Simulation summary

- InGaZnO4 in the amorphous state, Ga atom (bonded to 4 O; to 5 O without the defect; 2.14 Å from the defect) at an O vacancy holding one H (charge -1; as H on metal; the missing O was bonded to 1 In, 1 Ga and 1 Zn; nearest metals In at 1.8 Å, Zn at 1.9 Å, Ga at 2.1 Å, In at 2.7 Å and In at 3.5 Å): HSE06 on r2SCAN geometries (remark: such values missed their lab check; a learned potential made the glass; it may ionize in a larger cell; metals trap two of the electrons, and in HSE06 such forms are almost never as stable as charge +1) quadrupole coupling C_Q of ⁷¹Ga 30.3 MHz
- atomic Cl adsorbed on α-cristobalite SiO2(101) with 4.9 OCH3 per nm², coverage 0.61 per nm²: RPBE-D3//r2SCAN+rVV10 (remark: not checked against measurements; at best metastable, as a reacted form is lower in r2SCAN+rVV10) adsorption energy (negative if bound) -0.66 eV, adsorption energy (against half a free Cl2 molecule) 0.64 eV